1. MoNbBa2N5 in No. 36: r2SCAN compression modulus 90 GPa
2. ThPdIn in P-62m: r2SCAN compression modulus 107 GPa
3. AgMgCa4 in No. 123: r2SCAN compression modulus 25 GPa
4. SnAlZr4N2 in No. 187: r2SCAN compression modulus 151 GPa
5. Pt6MoMg in No. 123: r2SCAN compression modulus 239 GPa
6. In2Sc3Y3 in No. 47: r2SCAN compression modulus 55 GPa
7. LaRh2Si2 in I4/mmm: r2SCAN compression modulus 130 GPa
8. Zn5TeSe4 in I-4m2: r2SCAN compression modulus 62 GPa
9. MnSO4·H2O in No. 15: r2SCAN+U compression modulus 47 GPa
10. copper chromium diselenide in No. 160: r2SCAN compression modulus 84 GPa
11. ZrPd2Au in I4/mmm: r2SCAN compression modulus 179 GPa
12. AlZn4Cu5 in No. 123: r2SCAN compression modulus 136 GPa